| formula | space group | functional | volume per atom [Å³/atom] |
|---|---|---|---|
| Sr3Zn4Sn4 | Immm | r2SCAN | 26.5 |
| LaTaN$_3$ | C2/m, monoclinic | r2SCAN | 14.8 |
| C$_{16}$H$_{14}$BrNO$_2$S$_2$ | P-1, triclinic | r²SCAN+rVV10 | 11.1 |
| BaFeCr$_2$O$_8$ | P-1, triclinic | r²SCAN+U | 15.1 |
| VRu$_3$ | Pmm2, orthorhombic | r2SCAN | 13.4 |
| alpha-ThSi2-type LaSi$_2$ | - | r2SCAN | 21.9 |
| Y2Ni4ZnAs3 | P-4m2 | r2SCAN | 15.5 |
| Ta$_4$NiAl | P4/mcc, tetragonal | r2SCAN | 16.4 |
| Fe2NiPt4Cu | P4mm | r2SCAN | 13.6 |
| Mn$_3$FeCo$_4$ | P4/mmm, tetragonal | r2SCAN | 11.5 |
| Ca$_3$Cu$_2$Zn$_2$Bi$_4$ | P-3m1, trigonal | r²SCAN+rVV10 | 25.5 |
| Ca2Ni3PdSb4 | P-4m2 | r2SCAN | 20.4 |
| Y$_2$RuGa$_3$ | P6$_3$/mmc, hexagonal | r2SCAN | 18.6 |
| ordered CsNaPS$_3$ | C2/m, monoclinic | r²SCAN+rVV10 | 29.9 |
| YHBrCl | R3m, rhombohedral | r²SCAN+rVV10 | 20.8 |
| DyRh₄B₄ | P4₂/nmc | r2SCAN | 11.6 |